In<sub>2</sub>Zn<sub>5</sub>Te<sub>8</sub> (C2), (031) face by r2SCAN+rVV10 -> surface formation energy 0.47 J/m²
MoLaO<sub>4</sub> (C2/c), (021) face by r2SCAN -> surface formation energy 0.85 J/m²
AgFeV2O7 (P-1), (010) surface by r2SCAN -> surface formation energy 0.37 J/m²
Cu<sub>2</sub>Te<sub>3</sub> (C2/m), (20-1) face by r2SCAN -> surface formation energy 0.18 J/m²
AlYCaSiO<sub>6</sub> (Pc), (010) face by r2SCAN -> surface formation energy 1.49 J/m²
Ti<sub>4</sub>PbCa<sub>3</sub>O<sub>12</sub> (Pm), (100) face by r2SCAN+rVV10 -> surface formation energy 1.28 J/m²
Ag<sub>6</sub>LiF<sub>12</sub> (R-3), (21-31) face by r2SCAN -> surface formation energy 0.33 J/m²
GaZnAsS (R3m), (01-18) face by r2SCAN -> surface formation energy 0.61 J/m²
FeMn<sub>7</sub> (Im-3m), (100) face by r2SCAN -> surface formation energy 1.69 J/m²
FeLaSrO<sub>4</sub> (I4mm), (110) face by r2SCAN (remark: may be polar) -> surface formation energy 1.75 J/m²
Mo<sub>5</sub>Ta<sub>6</sub>Ti (Cmmm), (010) face by r2SCAN+rVV10 -> surface formation energy 3.03 J/m²
Co<sub>3</sub>Ti<sub>4</sub> (R-3), (4-3-11) face by r2SCAN -> surface formation energy 2.29 J/m²